Computed values

Mo(110) with a (2×1) overlayer of 0.5 ML O in threefold hollow sites, reaction SiMe3(NMe2) → SiMe3* + NMe2* (SiMe3(NMe2) = (dimethylamino)trimethylsilane), 1.12 nm² supercell, gas pressure 10 Pa
functional: transition-state theory on optB88-vdW//r²SCAN+rVV10
remark: r2SCAN+rVV10 missed its lab check on sticking probabilities; the product can fall back, so it assumes a further step that takes 1 s
log10 of the net rate per site in s⁻¹, ignoring competing reactions (150 °C): -0.5
log10 of the net rate per site in s⁻¹, ignoring competing reactions (250 °C): -1.1
log10 of the net rate per site in s⁻¹, ignoring competing reactions (350 °C): -2.9
log10 of the net rate per site in s⁻¹, ignoring competing reactions (450 °C): -4.6